Q: What does MS1 give for phosphorus substituting for bismuth in BiPd2Sr (space group R-3m) (1 in 8) (remark: doubtful)?
A: The DOS within ~0.4 eV of EF is 0.453 states/eV per atom.

Q: What does HSE06 give for silver substituting for copper (site 1 of 2) in Cu3GaHf2 (space group Fmmm) (16.7% Ag)?
A: The DOS within ~0.4 eV of EF is 0.544 states/eV per atom.

Task: estimate the optB88-vdW result for C2GeSi11 (space group Cm).
Answer: DOS within ~0.4 eV of EF 0.053 states/eV per atom

Task: estimate the r2SCAN result for YNiAl5 (space group P4/mmm).
Answer: DOS within ~0.4 eV of EF 0.304 states/eV per atom

Task: estimate the PBEsol result for a neutral copper-on-aluminum antisite defect (5-fold site) in Al3CuLa2Zn4 (space group P-4m2) (30-atom cell).
Answer: DOS within ~0.4 eV of EF 0.539 states/eV per atom

Task: estimate the r2SCAN result for a substitutional cobalt atom (14-fold site) in A15 tungsten (1 in 32).
Answer: DOS within ~0.4 eV of EF 0.419 states/eV per atom, spin polarization near the Fermi level -0.43 %, net spin magnetic moment per cell 2.389 μB and largest single-site spin moment (m_max) 1.855 μB

Q: What does mBEEF give for a neutral gallium-on-magnesium antisite defect (12-fold site) in CuGa2Mg6 (space group P-62m) (27-atom cell)?
A: The DOS within ~0.4 eV of EF is 0.376 states/eV per atom.

Task: estimate the PBEsol result for copper substituting for silicon in B2 ruthenium monosilicide (1 in 16).
Answer: DOS within ~0.4 eV of EF 0.246 states/eV per atom

Q: What does r2SCAN+rVV10 give for As2GaIn2Sb (space group P-3m1)?
A: The DOS within ~0.4 eV of EF is 0.440 states/eV per atom.

Task: estimate the r2SCAN+D3(BJ)-ATM result for sodium substituting for aluminum in gamma′-AlCu3 (25% Na).
Answer: DOS within ~0.4 eV of EF 0.285 states/eV per atom

Task: estimate the r2SCAN result for LaRhGa5 (space group P4/mmm).
Answer: DOS within ~0.4 eV of EF 0.323 states/eV per atom

Task: estimate the PBEsol result for Au3SnP7 (space group P21/m).
Answer: DOS within ~0.4 eV of EF 0.075 states/eV per atom

Task: estimate the MVS result for a neutral palladium-on-ruthenium antisite defect in PdRuZr4 (space group P4/mmm) (24-atom cell).
Answer: DOS within ~0.4 eV of EF 0.717 states/eV per atom

Task: estimate the HSEsol result for Ni12ZnSb3 (space group P4/mmm).
Answer: DOS within ~0.4 eV of EF 0.367 states/eV per atom, GH 90.88 GPa, Young's modulus (Voigt–Reuss–Hill average) 237.7 GPa, c11 315.5 GPa, c12 143.8 GPa and c13 162.2 GPa

Q: What does WC give for aluminum substituting for tin in CuNiSn4 (space group P4/mmm) (1 in 16)?
A: The DOS within ~0.4 eV of EF is 0.393 states/eV per atom.

Q: What does LDA give for Sr4Mg4GaSn3 (space group Pm)?
A: The DOS within ~0.4 eV of EF is 0.351 states/eV per atom.